First-principles data

## CoTbSi3 (I4mm)
r²SCAN results
v_F,rms: 0.59 ×10⁶ m/s
ω_log: 24 meV
Allen–Dynes root-mean-square phonon frequency ω_2: 30 meV
λ⟨ω²⟩: 310 meV²
λ-weighted median phonon energy: 24 meV
phonon cutoff energy: 53 meV

## hP12-WB2 (P63/mmc)
r²SCAN results
v_F,rms: 0.71 ×10⁶ m/s
ω_log: 30 meV
Allen–Dynes root-mean-square phonon frequency ω_2: 47 meV
λ⟨ω²⟩: 790 meV²
λ-weighted median phonon energy: 21 meV
phonon cutoff energy: 120 meV

## ScRhSb (F-43m)
PBEsol with spin–orbit coupling results
v_F,rms: 0.39 ×10⁶ m/s
ω_log: 16 meV
Allen–Dynes root-mean-square phonon frequency ω_2: 19 meV
λ⟨ω²⟩: 150 meV²
λ-weighted median phonon energy: 18 meV
phonon cutoff energy: 30 meV

## BaAuGe3 (I4mm)
r²SCAN results
v_F,rms: 0.94 ×10⁶ m/s
ω_log: 13 meV
Allen–Dynes root-mean-square phonon frequency ω_2: 15 meV
λ⟨ω²⟩: 96 meV²
λ-weighted median phonon energy: 14 meV
phonon cutoff energy: 26 meV

## IrZr2Si2 (P4/mbm)
r²SCAN results
v_F,rms: 0.27 ×10⁶ m/s
ω_log: 19 meV
Allen–Dynes root-mean-square phonon frequency ω_2: 25 meV
λ⟨ω²⟩: 220 meV²
λ-weighted median phonon energy: 17 meV
phonon cutoff energy: 58 meV

## BiPtSe (P213)
r²SCAN results
v_F,rms: 0.46 ×10⁶ m/s
ω_log: 11 meV
Allen–Dynes root-mean-square phonon frequency ω_2: 14 meV
λ⟨ω²⟩: 87 meV²
λ-weighted median phonon energy: 12 meV
phonon cutoff energy: 21 meV

## OsLaGe3 (I4mm)
r²SCAN results
v_F,rms: 0.53 ×10⁶ m/s
ω_log: 14 meV
Allen–Dynes root-mean-square phonon frequency ω_2: 17 meV
λ⟨ω²⟩: 110 meV²
λ-weighted median phonon energy: 14 meV
phonon cutoff energy: 34 meV

## shandite-type Sn2Ni3S2
PBEsol with spin–orbit coupling results
v_F,rms: 0.35 ×10⁶ m/s
ω_log: 15 meV
Allen–Dynes root-mean-square phonon frequency ω_2: 20 meV
λ⟨ω²⟩: 150 meV²
λ-weighted median phonon energy: 14 meV
phonon cutoff energy: 50 meV

## Ga2MgSc2 (P4/mbm)
r²SCAN results
v_F,rms: 0.38 ×10⁶ m/s
ω_log: 18 meV
Allen–Dynes root-mean-square phonon frequency ω_2: 20 meV
λ⟨ω²⟩: 160 meV²
λ-weighted median phonon energy: 18 meV
phonon cutoff energy: 34 meV

## PtGe2 (Pnnm)
r²SCAN results
v_F,rms: 0.62 ×10⁶ m/s
ω_log: 13 meV
Allen–Dynes root-mean-square phonon frequency ω_2: 17 meV
λ⟨ω²⟩: 130 meV²
λ-weighted median phonon energy: 13 meV
phonon cutoff energy: 31 meV

## Zn2ZrGe2 (Cmcm)
r²SCAN results
v_F,rms: 0.54 ×10⁶ m/s
ω_log: 15 meV
Allen–Dynes root-mean-square phonon frequency ω_2: 18 meV
λ⟨ω²⟩: 150 meV²
λ-weighted median phonon energy: 17 meV
phonon cutoff energy: 29 meV

## La3Pd2CuIn3 (P-62m)
r²SCAN results
v_F,rms: 0.42 ×10⁶ m/s
ω_log: 10 meV
Allen–Dynes root-mean-square phonon frequency ω_2: 12 meV
λ⟨ω²⟩: 58 meV²
λ-weighted median phonon energy: 11 meV
phonon cutoff energy: 22 meV